DFT results

According to r2SCAN+rVV10, Rb2AgAmBr6 in C2/m has a site-resolved magnetic moment (Am) of 5.87 Bohr magnetons.
At the r2SCAN level, Ni4PtSn in P6/mmm shows a site-resolved magnetic moment (Ni) of 0.56 Bohr magnetons and a site-resolved magnetic moment (Pt) of 0.13 Bohr magnetons.